Computed values

When Mg₃NF₃ (Pm3̄m, No. 221) is calculated with r2SCAN meta-GGA, the average electron effective mass is 0.42 m_e.